DFT results

compound; symmetry; case; method; remark; result
FeCoNi; I4mm; (110)-oriented surface, thickness t = 5.2 Å; PBEsol; -; "average distance from each atom to its closest neighbor 2.413 Å; film thickness t from the outermost nuclear positions 3.503 Å; smallest interatomic separation 2.393 Å"
Ti2W3; C2/m; (100)-oriented surface, thickness t = 19.3 Å; PBE; doubtful: it includes the strain energy of another functional's geometry; surface energy γ 3.34 J m-2
MoSSe; P-3m1; sheet, 1 monolayer; HSE06@PBE; -; calculated Eg (direct) 2.311 eV
WMoS2Se2; P-6m2; Mo_{Se}^×, supercell size: 24 atoms; LDA; -; "total magnetic moment per cell 2 μ_B; max. atomic spin moment ms 1.572 μ_B"
Ga2PAs; Cm; neutral As vacancy (site 2 of 2), 32-atom cell, from the pure elements; r2SCAN; -; E_f 3.85 eV
CoPtNi; P3m1; -; PBEsol; -; "electronic density of states near the Fermi level (within about 0.4 eV) 1.187 states/eV per atom; spin polarisation in the vicinity of the Fermi level -64.25 %; max. atomic spin moment ms 1.811 μ_B"
Pt4Ni4Ge3Si5; Pm; Co_{Ni} (next to 4 Pt and 6 Si), sublattice concentration 1/8; r2SCAN; doubtful: it includes the strain energy of another functional's geometry; substitution energy E_sub -0.02 eV
HfGe5N8; I-4; V_{N}^× (next to 3 Ge), 28-atom supercell, elemental reference states; PBEsol; -; E_f 2.49 eV
NiCu2Al; F-43m; (110) surface, 4.0 Å film; SevenNet-0 (machine-learned potential); -; surface energy γ 1.45 J m-2
TaWMo2; Cmm2; (010) surface, 6.8 Å film; MACE-MPA-0 (machine-learned potential); -; surface energy γ 2.90 J m-2
ordered InTe0.5Se0.5; -; sheet; HSE06; doubtful; ionization potential 6.12 eV
HfMo2Si6; C222; (001) surface, 13.0 Å film; optB88-vdW; doubtful: it includes the strain energy of another functional's geometry; surface energy γ 2.10 J m-2